First-principles data

Crystal; Symmetry; System; Functional; Result
Ti-Pt-Pd-Au compound TiPtPdAu; I-4m2; -; PET-OMat-S (machine-learned potential); bulk modulus 193 GPa
Sc6BiSb3Te2; C2; -; MACE-MPA-0 (machine-learned potential); formation energy -0.99 eV per atom
Ca-Mg-Al compound CaMg3Al8; P3m1; -; BEEF-vdW; density of states within about 0.4 eV of the Fermi level 0.435 states/eV per atom
Ti-W-In compound Ti2WIn; P4/mmm; neutral vacant Ti site, 32-site supercell, all Δμ = 0 relative to the elemental phases; r²SCAN; formation energy 3.25 eV